DFT results

With r²SCAN+rVV10, we obtain for PtSe in P42/mmc (no spin) a density of 10.66 g/cm³ and a cohesive energy Ec of 4.75 eV/atom. Calculations on FeHfMn3Nb in P63mc with DFT (r2SCAN) yield a density of 9.50 g/cm³, an energy above the convex hull of competing phases of 56 meV per atom, a cohesive energy Ec of 4.61 eV/atom and a density of states at the Fermi energy of 0.91 per eV per atom. Calculations on Fe5Si3 in I4/mcm with DFT (r2SCAN) yield a density of 6.67 g/cm³, an energy above the convex hull of competing phases of 9 meV per atom, a cohesive energy Ec of 4.90 eV/atom and a density of states at the Fermi energy of 0.37 per eV per atom. Experimentally, Fe5Si3 (Mn5Si3 type, P63/mcm) has a density of 6.46 g/cm³. With r²SCAN+rVV10, we obtain for In2S5Sn2 in C2/m a density of 4.58 g/cm³, an energy above the convex hull of competing phases of 47 meV per atom and a cohesive energy Ec of 3.68 eV/atom. With r²SCAN+rVV10, we obtain for NpPd2Sb in Cmcm a density of 11.56 g/cm³, an energy above the convex hull of competing phases of 80 meV per atom, a cohesive energy Ec of 4.85 eV/atom and a density of states at the Fermi energy of 0.50 per eV per atom. With r²SCAN+U, we obtain for FLiMnO in P3m1 a density of 3.29 g/cm³ and an energy above the convex hull of competing phases of 116 meV per atom. Calculations on Sr5Sn2Ge in Ima2 with DFT (r2SCAN) yield a density of 4.28 g/cm³, an energy above the convex hull of competing phases of 6 meV per atom, a cohesive energy Ec of 3.16 eV/atom and a density of states at the Fermi energy of 0.13 per eV per atom. Calculations on LaO6TiV in Pna21 with DFT (r2SCAN) yield a density of 5.09 g/cm³, an energy above the convex hull of competing phases of 88 meV per atom and a cohesive energy Ec of 6.58 eV/atom. With DFT (r2SCAN), we obtain for SrZr2VN5 in P21/c a density of 5.12 g/cm³, an energy above the convex hull of competing phases of -36 meV per atom and a cohesive energy Ec of 6.22 eV/atom. With LAK, we obtain for C2Na2 in Immm a density of 1.68 g/cm³. In experiments on C2Na2 (tetragonal, I41/acd), the density is 1.575 g/cm³. With r²SCAN+U, we obtain for MnInF3 in Pm-3m a density of 4.94 g/cm³ and an energy above the convex hull of competing phases of 60 meV per atom. With DFT (r2SCAN), we obtain for AsGa5Sc in P1 a density of 5.51 g/cm³, an energy above the convex hull of competing phases of 123 meV per atom, a cohesive energy Ec of 3.35 eV/atom and a density of states at the Fermi energy of 0.28 per eV per atom. Calculations on Mn2SiO6 in Pbcn with r²SCAN+U yield a density of 5.00 g/cm³ and an energy above the convex hull of competing phases of 87 meV per atom. Calculations on CO4Zr3 in Pnma with r²SCAN+rVV10 yield a density of 6.53 g/cm³, an energy above the convex hull of competing phases of 216 meV per atom and a cohesive energy Ec of 7.52 eV/atom. Calculations on CTa3 in C2/m with DFT (r2SCAN) yield a density of 15.44 g/cm³, an energy above the convex hull of competing phases of 29 meV per atom, a cohesive energy Ec of 8.37 eV/atom and a density of states at the Fermi energy of 0.48 per eV per atom. With DFT (r2SCAN), we obtain for CPt3 in P-3m1 a density of 19.17 g/cm³, an energy above the convex hull of competing phases of 125 meV per atom, a cohesive energy Ec of 6.04 eV/atom and a density of states at the Fermi energy of 1.11 per eV per atom. Calculations on Al2CaP2Te in R3m with DFT (r2SCAN) yield a density of 3.29 g/cm³, an energy above the convex hull of competing phases of 227 meV per atom and a cohesive energy Ec of 3.96 eV/atom. Calculations on Sb2SiTe5 in P-1 with r²SCAN+rVV10 yield a density of 5.79 g/cm³, an energy above the convex hull of competing phases of 13 meV per atom and a cohesive energy Ec of 2.98 eV/atom. With r²SCAN+U, we obtain for AcVO3 in Imma a density of 8.57 g/cm³ and an energy above the convex hull of competing phases of -165 meV per atom. Calculations on Ag4CaMgO4 in C2221 with DFT (r2SCAN) yield a density of 5.91 g/cm³, an energy above the convex hull of competing phases of 44 meV per atom and a cohesive energy Ec of 3.96 eV/atom. With r²SCAN+rVV10, we obtain for GaMn3RuSb5 in P63mc a density of 6.94 g/cm³, an energy above the convex hull of competing phases of 128 meV per atom, a cohesive energy Ec of 3.55 eV/atom and a density of states at the Fermi energy of 0.31 per eV per atom. Calculations on Ti2TaVN6 in P-4m2 with DFT (r2SCAN) yield a density of 6.37 g/cm³, an energy above the convex hull of competing phases of 96 meV per atom and a cohesive energy Ec of 6.38 eV/atom. With DFT (r2SCAN), we obtain for Cu2O3Zn2 in C2 a density of 6.05 g/cm³, an energy above the convex hull of competing phases of 131 meV per atom and a cohesive energy Ec of 3.78 eV/atom. With DFT (r2SCAN), we obtain for Ag2GaAlO4 in R-3m a density of 7.20 g/cm³, an energy above the convex hull of competing phases of 128 meV per atom and a cohesive energy Ec of 4.62 eV/atom. Calculations on Nb3Ru5B2 in P4/mbm with DFT (r2SCAN) yield a density of 10.08 g/cm³, an energy above the convex hull of competing phases of -57 meV per atom, a cohesive energy Ec of 6.83 eV/atom and a density of states at the Fermi energy of 0.20 per eV per atom. With r²SCAN+rVV10, we obtain for Ga2TaSe5 in Pc a density of 5.86 g/cm³, an energy above the convex hull of competing phases of 39 meV per atom and a cohesive energy Ec of 4.24 eV/atom. Calculations on N5Sc2TaZr in P-1 with DFT (r2SCAN) yield a density of 6.99 g/cm³, an energy above the convex hull of competing phases of 21 meV per atom and a cohesive energy Ec of 6.87 eV/atom. Calculations on Ga2H4K3MnO10 in P1 with DFT (r2SCAN) yield a density of 2.72 g/cm³, an energy above the convex hull of competing phases of 45 meV per atom and a cohesive energy Ec of 4.05 eV/atom. Calculations on Sc3BeC2H2F in P63mc with DFT (r2SCAN) yield a density of 3.33 g/cm³, an energy above the convex hull of competing phases of 46 meV per atom and a cohesive energy Ec of 5.24 eV/atom. With DFT (r2SCAN), we obtain for Ca5Se11Ti3 in P1 (no spin) a density of 4.09 g/cm³, a cohesive energy Ec of 4.50 eV/atom and a density of states at the Fermi energy of 0.171 per eV per atom. With DFT (r2SCAN), we obtain for Mg2Mn2SbSn in P4mm a density of 5.27 g/cm³, an energy above the convex hull of competing phases of 28 meV per atom, a cohesive energy Ec of 2.86 eV/atom and a density of states at the Fermi energy of 0.19 per eV per atom. Calculations on Ag2GeRuS5Si in Cc (no spin) with r²SCAN+rVV10 yield a density of 5.27 g/cm³ and a cohesive energy Ec of 4.04 eV/atom.